β-Ga$_{2}$O$_{3}$(010) (clean, reconstructed surface), recoil ejection of O from the surface, 25° off-normal (outward) kick at a random open azimuth to the topmost O with 2 O-Ga bonds to the surface, 9.37 eV, one trajectory, 1.37 nm² cell, 0 K | r2SCAN molecular dynamics | normal kinetic energy of the O atom at 6.11 fs 6.37 eV | normal kinetic energy of the O atom at 11.99 fs 4.67 eV | normal kinetic energy of the O atom at 18.6 fs 3.30 eV | normal kinetic energy of the O atom at 28.5 fs 2.01 eV | normal kinetic energy of the O atom at 39.74 fs 1.17 eV | normal kinetic energy of the O atom at 53.99 fs 0.71 eV